* TiSi (titanium monosilicide) in Pnma, interstitial helium diffusion, He at the maximum of the energy profile for [010] diffusion, with 2 Ti and 2 Si as neighbors: DFT (r2SCAN) shortest helium-titanium distance 1.77 Å, shortest helium-silicon distance 2.19 Å, separation of the helium atom from the closest ideal He-neighboring titanium lattice site 1.60 Å, He jump distance 1.81 Å